Computed values

compound & space group & system & functional & remark & lowest Γ-point phonon frequency excluding acoustic modes (imaginary reported as negative) [cm⁻¹] \\
\hline
C & Fd-3m & -3% uniaxial strain along [001], other dimensions held & DFT (PBE) & - & 1326 \\
CdZnSeTe & R3m & -2.4% biaxial strain in the (10-10) plane & DFT (PBE) & - & 58.21 \\
Ru2PS & Pmm2 & - & SevenNet-0 (machine-learned potential) & doubtful: it relaxed to a cell whose proportions differ from the given one's by over 8% & 21.74 \\
BN & - & nanosheet & r2SCAN+D4 & - & 828.5 \\
Ga4Al2P5Sb & Cm & - & MACE-MPA-0 (machine-learned potential) & - & 56.43 \\
Zn6S3SeTe2 & P3m1 & - & PET-OMat-S (machine-learned potential) & - & 26.29 \\
ZrBeSi & P6_3/mmc & - & SCAN & - & 180.9 \\
Heusler MnPd2Ge & Fm-3m & - & DFT (PBE) & - & 98.23 \\